First-principles data

Compound  Space group  Theory  Remark  Theoretical bandgap [eV]
MgCrTeO6  P312  HSEsol  doubtful  1.5